DFT results

Formula; Space group; Theory; Result
C12H12Cl2CuN4O10; #2; r2SCAN+rVV10; "Vzz at the Cu nucleus -7.57 ×10²¹ V/m²; copper electric field gradient (EFG) asymmetry parameter 0.60; Cu quadrupolar coupling magnitude 40.3 MHz; highest pure quadrupole resonance frequency of copper 21.3 MHz; Vzz at the Cl nucleus -0.80 ×10²¹ V/m²; chlorine electric field gradient (EFG) asymmetry parameter 0.86"
C12H12CdN12; P-1; r2SCAN+rVV10; "Bader volume averaged over Cd sites 14.6 Å^3; Bader volume averaged over C sites 8.1 Å^3; Bader volume averaged over N sites 16.5 Å^3; Bader volume averaged over H sites 5.9 Å^3"
Mg3In2Ga; Cmmm; r²SCAN; ρλ figure of merit along the worst transport axis 10.0 ×10⁻¹⁶ Ω m²
platinum(IV) oxide (PtO2); #166; r2SCAN+rVV10 shifted to the HSE06 gap; "refractive index n (λ → ∞) 2.59; electronic contribution to the dielectric constant 6.73; real part of the complex refractive index at 589 nm 2.73; static electronic birefringence 0.621; birefringence at a wavelength of 589 nm 0.703; Abbe no. 16"
K2NiF4-type SrLaCoO4; #107; r2SCAN+U; formation energy -2.72 eV per atom
Fe4CoGe2; #166; r²SCAN; "magnetisation μ0M 1.52 T; degree of spin polarisation at the Fermi energy -32 %"
SrAg4Bi2; #166; r²SCAN; density of states at the Fermi level 0.15 per eV per atom
MgMoF6; #148; HSE; calculated energy gap 2.31 eV